Task: estimate the HSE result for the point defect Bi<sub>Ga</sub> in Ga<sub>7</sub>AlAs<sub>8</sub> (F-43m, #216) (ordered alloy, Wyckoff position 4a, coordinated by 4 As at an average distance of 2.46 Å).
Answer: d<sub>NN</sub>(Bi–As) at q = +2 2.66 angstrom, off-center displacement of Bi (charge state +2) 0.04 angstrom, d<sub>NN</sub>(Bi–As) at q = +1 2.71 angstrom, off-center displacement of Bi (charge state +1) 0.03 angstrom, d<sub>NN</sub>(Bi–As) at q = 0 2.75 angstrom and off-center displacement of Bi (charge state 0) 0.26 angstrom